Computed values

formula  symmetry  system  functional  remark  result
zinc-blende AsGa  #216  platinum interstitial defect  r2SCAN  -  platinum Bader net charge at a total defect charge of +1 -0.59 e; platinum Bader net charge at a total defect charge of 0 -0.63 e
anatase (O2Ti)  -  fluorine–yttrium defect pair (F_O–Y_Ti), charge 0, atom: Y with 5 O at 2.12 to 2.23 Å and 1 F at 2.25 Å, part of the defect  r²SCAN ΔSCF  such values missed their lab check, which had only other elements  ΔE_B(Y 3d) relative to Y_Ti (q = -1) 0.50 eV; initial-state contribution to the Y 3d core-level shift relative to substitutional Y on the Ti site in charge state -1 0.44 eV; final-state relaxation contribution to the Y 3d BE shift (reference: Y on the Ti sublattice at charge -1) 0.06 eV
bare TiN(100)  -  reaction [C4H9S]* + WF6 → F* + [C4H9S]WF5 at a full inhibitor layer of butanethiol (bound by BuSH → C4H9S* + ½ H2; 5.6 per nm²), 1.78 nm² cell, gas at 10 Pa  transition-state theory on r²SCAN+rVV10  not checked against measurements; from a constrained structure, not a true saddle; the constraint may raise the top; the reference layer relaxed to a lower form; the top may be a constrained point on the way into the layer; with estimated vibrations  log10 γ (γ = reaction probability per collision) at 400 °C -13.8
amorphous Si3N4 with 4.3 NH2 and 4.3 NH per nm²  -  reaction N-H* + HfCl4 → N-HfCl3* + HCl (first ligand exchange), 1.16 nm² slab cell  RPBE//r²SCAN+rVV10  not checked against measurements; one patch of a glass that a learned potential made  adsorption energy before reaction (negative if bound) -0.34 eV
amorphous phase of In-Ga-Zn-O with 4:1:1 cation stoichiometry  -  O atom (neighbours In at 2.05 Å (which has 5 O), In at 2.07 Å (5 O), In at 2.14 Å (4 O); 2.44 Å from the defect) at an O vacancy (charge 0; the missing O was bonded to 4 In; nearest metals In at 1.6 Å, In at 2.0 Å, In at 2.2 Å, In at 2.6 Å and Ga at 3.7 Å), 1 eV line broadening, absolute energy scale set by the measured peak of ZnO  LAK with a full core hole on r²SCAN geometries  such values missed their lab check; a learned potential made the glass; it may ionize in a larger cell  oxygen K-edge photoabsorption onset (defined by σ reaching 0.25 Mb) 530.83 eV; O K-edge XAS centroid (528–548 eV) 538.31 eV; O K-edge XANES peak energy (peak 1 of 3) 532.5 eV; O K-edge XAS peak position (peak 2 of 3) 535.8 eV; photon energy at the 3rd of 3 O K-edge absorption maxima 540.7 eV
amorphous phase of In-Ga-Zn-O with 1:3:2 cation stoichiometry  -  Ga atom (neighbours O at 1.82, 1.88 and 1.89 Å; nearest metal Zn at 3.05 Å; 1.66 Å from the defect) with the most spin in its sphere at an O vacancy (charge +1; the missing O was bonded to 2 Ga and 1 Zn; nearest metals Ga at 1.7 Å, Zn at 2.9 Å, Ga at 3.0 Å, Ga at 3.1 Å and Ga at 3.3 Å)  r2SCAN  not checked against measurements; a learned potential made the glass; this method's Ga and In couplings were 30 to 70% too small in two measured radicals; the isotropic part lacks core polarization; this form is never the stable one in HSE06  isotropic hyperfine coupling a_iso of gallium-69 2949 MHz; ⁶⁹Ga principal HFCC (smallest in magnitude) 2870 MHz; ⁶⁹Ga hyperfine principal value (intermediate in magnitude) 2872 MHz; largest-magnitude ⁶⁹Ga A-tensor principal component 3105 MHz
bare W(110) slab  -  surface W atom (bonded to 10 W, and to Cl of the adsorbate; level with the adsorbate-free surface's top heavy atom; one of 8 alike) beside the adsorbed product of the step MoCl4* → MoCl3* + Cl* (earlier: MoCl5 dissociates at its bond to Cl), coverage 0.88 × 10¹⁴ cm⁻²  RPBE ΔSCF on r²SCAN+rVV10 geometries  its lab check passed, but had no case like this; the product may have lower forms  binding energy of the W 4f7/2 photoemission line (zero at the Fermi level, calibrated using one measured line) 31.20 eV; binding energy offset of the tungsten 4f7/2 photoemission peak from the substrate's own peak -0.20 eV
monoclinic HfO2  P21/c  Sn on Hf's site next to a vacancy of O, charge -1, spin 1/2, on the O site with 3 Hf at a mean 2.08 Å, about C1 symmetry, nucleus: Sn with 3 O at 2.12 to 2.44 Å, part of the defect and with the most spin  HSE06  the isotropic part lacks core polarization  smallest-magnitude principal value of the ¹¹⁹Sn hyperfine tensor -9234 MHz; intermediate-magnitude principal value of the ¹¹⁹Sn hyperfine tensor -9265 MHz; largest-magnitude ¹¹⁹Sn A-tensor principal component -10170 MHz